Simulation summary

Compound & Symmetry & experimental value & Functional & Result \\
\hline
K2AgCoF6 & No. 148 & - & r2SCAN+rVV10 & formation energy -2.42 eV atom⁻¹ \\
BC2N & No. 17 & - & r2SCAN+D4, averaged at 300 K & mean hole effective mass mh* 0.50 mₑ \\
Sn4O(PO4)2 & No. 122 & - & r2SCAN+rVV10 & calculated density 4.30 g/cm³; cohesive energy 4.99 eV atom⁻¹ \\
cadmium silicon phosphide chalcopyrite & - & - & r2SCAN+rVV10 & lowest optical phonon frequency at Γ 68 1/cm; maximum zone-center phonon frequency with LO-TO splitting 508 1/cm \\
AsOBr & No. 11 & - & r2SCAN+rVV10 & calculated density 4.36 g/cm³; energy above the convex hull of competing phases 82 meV/atom; cohesive energy 3.32 eV atom⁻¹ \\
YMgSn & I4/mmm & - & r²SCAN & total magnetic moment per atom 0.00 μB per atom \\
AlRhO3 & No. 161 & - & r²SCAN & formation energy -2.08 eV atom⁻¹ \\
La2Ni2I & No. 187 & - & GGA-PBEsol & theoretical bandgap 0.00 eV \\
Au2Cd & No. 71 & - & GGA-PBEsol & total magnetic moment per atom 0.00 μB per atom \\
potassium hexahydridoplatinate (K2PtH6) & No. 225 & - & r2SCAN+rVV10 & theoretical smallest valence-to-conduction band separation at the same k-point 4.38 eV \\
magnesium diselenite (MgSe2O5) & No. 60 & - & HSE & total magnetic moment per atom 0.00 μB per atom \\
BaAg2 & No. 191 & - & r²SCAN & r2SCAN square-wire resistivity ρ (w = 8 nm, T = 300 K) 29.2 μΩ cm \\
LuScN2 & No. 123 & - & HSE & theoretical bandgap 0.79 eV \\
sodium calcium orthosilicate (Na2CaSiO4) & No. 198 & density = 2.79 g/cm³ (isometric) & r²SCAN & calculated density 2.89 g/cm³; energy above the convex hull of competing phases 65 meV/atom; cohesive energy 5.20 eV atom⁻¹ \\
Li2Pb2Te3 & No. 166 & - & r2SCAN+rVV10 & formation energy -0.76 eV atom⁻¹ \\
Nb3Pt & No. 8 & - & r²SCAN & formation energy -0.41 eV atom⁻¹ \\
YFe2H & No. 12 & - & r²SCAN & largest local moment 2.90 μB; volume magnetization μ0M 0.85 T; magnitude of the spin polarization at the Fermi level 7 %; energy advantage of parallel spin alignment over the best alternative arrangement 140 meV per magnetic atom \\
CsK2PdH3 & No. 123 & - & a learned potential, harmonic, on a structure that the potential relaxed and DFT didn't & lowest Γ-point optical phonon frequency from a machine-learned potential (negative if imaginary) 36 1/cm; MLIP highest zone-center phonon frequency without the non-analytical correction 1768 1/cm; lowest cell-doubling zone-boundary phonon frequency (MLIP, imaginary modes shown as negative) -17 1/cm; wavenumber of the largest imaginary mode from a machine-learned force field (written as negative, 0 if absent) -17 1/cm; maximum phonon frequency (machine-learning potential) 1768 1/cm \\
SbAsO4 & No. 11 & - & HSE & theoretical smallest valence-to-conduction band separation at the same k-point 4.93 eV; theoretical band gap with SOC 4.66 eV \\
ZrTa5C3 & P31m & - & r²SCAN & calculated density 13.33 g/cm³; energy above the convex hull of competing phases 39 meV/atom; cohesive energy 8.26 eV atom⁻¹; density of states at the Fermi level 0.38 per eV per atom \\
beta-boron oxide & - & B2O3 (amorphous): refractive index = 1.458 (glass, water possibly not fully removed); B2O3 (hexagonal, P3121): size of the birefringence = 0.033 & r2SCAN, of the electrons alone, at long wavelengths & optical refractive index 1.700; birefringence Δn 0.030 \\
RbLiZnSe2 & No. 156 & - & r2SCAN+rVV10 & calculated density 4.28 g/cm³; energy above the convex hull of competing phases 68 meV/atom; cohesive energy 3.10 eV atom⁻¹ \\
LiTiRhSn & No. 216 & - & r²SCAN & mean atomic volume 15.3 Å^3/atom \\
Na3NbO4 & C2 & - & r²SCAN & total magnetic moment per atom 0.00 μB per atom \\